Calculated properties

Compound; Space group; System; experiment; Functional; Result
rock-salt lead(II) selenide; Fm-3m, #225; -; a = 6.122 Å (cubic), density = 8.15 g/cm³ (300 K); rev-vdW-DF2; "lattice parameter along the a axis 6.173 angstrom; ρ 8.082 g/cc; mean nearest-neighbour (NN) spacing 3.086 angstrom; average distance between Se and its 6 nearest neighbours 3.086 angstrom"
anti-rutile dititanium nitride; -; (001) facet, 4.5 Å thick film; -; GGA-PBEsol; γ_surf 2.91 J/m²